Task: estimate the HSE06 on r²SCAN+rVV10 geometries result for O-deficient, Lu-doped monoclinic Hf0.5Zr0.5O2 (P21/c), 18.8% of cation sites holding Lu and 4.69% of O sites empty for charge neutrality (stress-free, one quasi-random Hf13Zr13Lu6O61 cell) (remark: not checked against measurements; the monoclinic phase is strongly distorted).
Answer: calculated energy band gap (counting any defect levels) 5.23 eV

Task: estimate the DD-PBE0 on r²SCAN+rVV10 geometries result for TiO2:Zr (rutile, 1 Zr_Ti in 8 f.u.) ((110) film at +2% biaxial strain, space group Cm) (remark: not checked against measurements; for one orientation of the dopants; its symmetry isn't settled).
Answer: calculated energy band gap 3.34 eV